- Y₂ZrGeSe₆ (C2/m): r2SCAN+rVV10 calculated Eg (direct) 1.39 eV
- Cs₃Cu₅Mg₃F₂₄ (Cm): r2SCAN+U rigidity modulus 37 GPa, Young modulus 93 GPa
- NiGaF₅ (I-42d): r2SCAN+U magnetic moment 0.00 Bohr magnetons per atom
- NiMo6S8 (P-1): r²SCAN crystal density 5.53 g cm⁻³, signed distance to the hull of all other phases (positive above) 82 meV/atom, cohesive energy of the solid 4.84 eV per atom, density of states at the Fermi level 0.58 per eV per atom